DD-PBE0 on HSE06 geometries gives a Nb atom occupying a Si lattice site (NbSi) in zinc-blende SiGe (an ordered alloy, charge -1, spin 1, about Td symmetry, nucleus: Ge with 3 Si at 2.38 Å and 1 Nb at 2.53 Å, 2.53 Å from the atom with the most spin, mean of 4 alike) (remark: the isotropic part lacks core polarization) an isotropic hyperfine coupling A_iso of the ⁷³Ge nucleus of 13.4 MHz and a ⁷³Ge axial hyperfine parameter b (defined by A∥ = a + 2b) of 0.41 MHz. PBEsol on HSE06 geometries predicts that a Ga-vacancy complex (VGe–GaGe) in germanium (at the measured lattice, charge 0, spin 1/2, about Cs symmetry, nucleus: Ge with 4 Ge at 2.45 to 2.46 Å, 6.29 Å from the atom with the most spin, mean of 2 alike) (remark: sensitive to the k-mesh; rough, as it's sensitive to the k-mesh; the isotropic part lacks core polarization) has an isotropic hyperfine coupling A_iso of the ⁷³Ge nucleus of -5.75 MHz and a ⁷³Ge axial hyperfine parameter b (defined by A∥ = a + 2b) of -0.76 MHz. PBEsol on HSE06 geometries gives a Hg atom occupying a Ge lattice site (HgGe) in tetragonal germanium dioxide (charge 0, spin 1, about D2h symmetry, nucleus: Ge with 6 O at 1.87 to 1.89 Å, 3.47 Å from the atom with the most spin, mean of 4 alike) (remark: the isotropic part lacks core polarization) an isotropic hyperfine coupling A_iso of the ⁷³Ge nucleus of 0.66 MHz and a ⁷³Ge axial hyperfine parameter b (defined by A∥ = a + 2b) of -0.10 MHz. r2SCAN on HSE06 geometries gives the vacancy-Ge pair (VO–GeZr) in monoclinic zirconia in P2_1/c, No. 14 (charge -1, spin 1/2, on the O site with 3 Zr at a mean 2.09 Å, about C1 symmetry, nucleus: Ge with 2 O at 1.88 to 1.93 Å, part of the defect and with the most spin) (remark: the isotropic part lacks core polarization) an isotropic hyperfine coupling A_iso of the ⁷³Ge nucleus of -246 MHz and a ⁷³Ge axial hyperfine parameter b (defined by A∥ = a + 2b) of -23.9 MHz.